First-principles data

r2SCAN run on low-density a-InGaZnO4 model with ρ = 5.24 g·cm⁻³, O atom (of those within 4 Å) whose 1s level changes most at interstitial H (charge -1) (remark: such values missed their lab check; a learned potential made the glass; some sites aren't minima in HSE06; some sites include a lasting rearrangement of the glass; most sites probably have a lower form) finished: mean abs(C_Q) of ¹⁷O bonded to 1 In and 2 Ga (3 sites) = 5.10 MHz, size of the quadrupole coupling C_Q of ¹⁷O (mean over the 4 sites where it's bonded to 1 In, 1 Ga and 1 Zn) = 4.22 MHz, size of the quadrupole coupling C_Q of ¹⁷O (mean over the 3 sites where it's bonded to 1 In, 1 Ga and 2 Zn) = 3.16 MHz
r2SCAN run on amorphous In-Zn mixed oxide with a molar In-to-Zn ratio of 1:3, O atom (bonded to 1 In and 3 Zn; 2.46 Å from the defect) at an O vacancy holding two H (charge 0; as two H on metals; the missing O was bonded to 3 In and 1 Zn; nearest metals In at 2.1 Å, Zn at 2.1 Å, In at 2.2 Å, In at 2.6 Å and Zn at 2.9 Å) (remark: such values missed their lab check; a learned potential made the glass) finished: oxygen-17 quadrupolar coupling C_Q = 1.72 MHz, asymmetry η_Q of the quadrupole coupling tensor = 0.70